Computed values

Crystal & Space group & Functional & Remark & Formation energy [eV per atom] & measured \\
\hline
trigonal Nb₂WRuC₄ & P3m1, no. 156 & r²SCAN-L & doubtful: it includes the strain energy of another functional's geometry & -0.05 & - \\
monoclinic PbTiAlSnO₆ & Pm, no. 6 & SevenNet-l3i5 (machine-learned potential) & - & -2.14 & - \\
orthorhombic Ti₃MoW₂Ge₂Si & Amm2, no. 38 & HSE06 & - & -0.48 & - \\
rhombohedral K₂LiP & R3m, no. 160 & PET-MAD-S 1.6 (machine-learned potential) & doubtful: it relaxed to a cell whose proportions differ from the given one's by over 8% & -0.44 & - \\
monoclinic Cu₂Ga₂SeS₃ & C2, no. 5 & HSE06 & - & -0.71 & - \\
trigonal FeTaCSe₂ & P3m1, no. 156 & RPA@r²SCAN & - & -0.44 & - \\
K2Li2ThO4 & C2/m & PBEsol & - & -2.35 & - \\
monoclinic TiSi₂O₆ & C2, no. 5 & HSE06 & doubtful: it includes the strain energy of another functional's geometry & -3.03 & - \\
Ba2ZrPdO6 & Fm-3m & PBEsol & - & -2.52 & - \\
monoclinic Ga₂Se₂S & Cm, no. 8 & LDA & - & -0.57 & - \\
Au2Al & Cmc21 & r2SCAN & - & -0.31 & Au2Al (phase not stated): formation enthalpy = -25 kcal/mol (298 K) \\
rhombohedral In₃GaAlN₅ & R3m, no. 160 & PBEsol & - & -0.31 & - \\